Calculated properties

formula; space group; case; method; remark; density of states within about 0.2 eV of the Fermi energy [states/eV per atom]
(11-20) Rh3Cu surface; P-6m2; 8.0 Å film; GGA-PBEsol; -; 1.443
(11-20) Pt2SnBi surface; P-6m2; 10.6 Å film; HSE12s; doubtful; 0.376